Computed values

1. HfZr2TiS4O4 (C2, monoclinic): rMS-RPBEl (remark: doubtful: the cell and its end members may not have kept one structure) alloy formation enthalpy from the C222 parent compounds HfZr2TiO8 and HfZr2TiS8 188.1 meV per atom
2. In2Sb2S3Te3 (Pm), sheet, 2 layers: rev-vdW-DF2 near-Fermi-level density of states (DOS, window half-width ≈ 0.2 eV) 0.245 states/eV per atom